Crystal & System & Method & Hirshfeld atomic charge of Y [e] & net Hirshfeld charge on each C2H5 ligand [e] & Charge on the hydroxy group from Hirshfeld population analysis [e] \\
\hline
gaseous YEt2(OH) & name: diethyl(hydroxo)yttrium & ωB97X-D3(BJ) & 0.76 & -0.22 & -0.32 \\